Within PBEsol on HSE06 geometries, the Mg_B-H_i associate in zinc-blende boron nitride (charge -1, spin 1/2, about C3v symmetry, nucleus: N with 4 B at 1.56 to 1.59 Å, 3.14 Å from the atom with the most spin, mean of 3 alike) (remark: this charge is never the stable one; the sign means little, as η is near 1) is found to have a CQ(¹⁴N) of 0.15 MHz. Within r²SCAN on HSE06 geometries, the N_O-Y_Hf associate in monoclinic hafnium dioxide [P21/c] (charge -1, spin 1/2, on the O site with 4 Hf at a mean 2.20 Å, about C1 symmetry, nucleus: N with 3 Hf at 2.15 to 2.22 Å and 1 Y at 2.45 Å, part of the defect and with the most spin) (remark: this charge is never the stable one) is found to have a CQ(¹⁴N) of 5.90 MHz and an integrated spin magnetization in the atom's Voronoi volume of 0.792 electrons.